compound & functional & result \\
\hline
the gas-phase ligand exchange NbF5 + Al(CH3)2Cl → NbClF4 + Al(CH3)2F & ωB97X-D3(BJ) & interatomic distance R(Nb-Cl) of the newly created bond in the first product 2.25 Å; MBO of the newly formed Nb–Cl bond in product 1 1.12; q$_{Hirshfeld}$(Nb) in product 1 1.06 e; Al-F distance (new bond, second product) 1.67 Å; Al–F Mayer bond order in the second product (new bond) 1.06; charge on the aluminum centre in the second product by Hirshfeld partitioning 0.65 e \\
the gas-phase ligand exchange NbI5 + SiH2Cl2 → NbClI4 + SiH2ClI & ωB97X-D3(BJ) & interatomic distance R(Nb-Cl) of the newly created bond in the first product 2.30 Å; MBO of the newly formed Nb–Cl bond in product 1 1.17; q$_{Hirshfeld}$(Nb) in product 1 0.51 e; Si-I distance (new bond, second product) 2.41 Å; Si–I Mayer bond order in the second product (new bond) 1.18; charge on the silicon centre in the second product by Hirshfeld partitioning 0.30 e \\
Nb(CH$_{3}$)$_{3}$Cl$_{2}$ + HCl → Nb(CH$_{3}$)$_{2}$Cl$_{3}$ + CH$_{4}$ (gas-phase protonolysis) & ωB97X-D3(BJ) & interatomic distance R(Nb-Cl) of the newly created bond in the first product 2.27 Å; MBO of the newly formed Nb–Cl bond in product 1 1.08; q$_{Hirshfeld}$(Nb) in product 1 0.77 e; H-C distance (new bond, second product) 1.10 Å; H–C Mayer bond order in the second product (new bond) 1.00 \\